Computed values

At the r²SCAN level, an O atom (bonded to 2 In and 1 Ga; to 2 In and 2 Ga without the defect; 3.72 Å from the defect) at interstitial H (charge +1; as a hydroxyl; nearest metals Ga at 2.3 Å, In at 2.6 Å, Ga at 2.6 Å, Zn at 2.7 Å and Ga at 2.9 Å) in am-InGaZnO4 (remark: such values missed their lab check; a learned potential made the glass) shows a quadrupole coupling C_Q of ¹⁷O of 3.49 MHz and a field-gradient asymmetry η of 0.49.